Simulation summary

Compound; System; Functional; Remark; Result
C-type Sc2O3; Mg incorporated on the Sc sublattice adjacent to a vacant O site, charge -1, on the Sc site with 6 O at 2.12 Å, atom: Sc with 5 O at 2.07 to 2.17 Å, 2.1 Å from the defect; DFT (r2SCAN); leaves out electrons in basins with no nucleus; "Bader charge of Sc (ground state) 1.70 e; change in the Bader charge of Sc (from the perfect crystal) -0.37 e"
aluminum nitride AlN; O incorporated on the N sublattice adjacent to Sc incorporated on the Al sublattice, charge -1, atom: Sc with 3 N at 2.06 to 2.21 Å and 1 O at 2.08 Å, part of the defect; DFT (r2SCAN); -; Bader charge of Sc (ground state) 1.73 e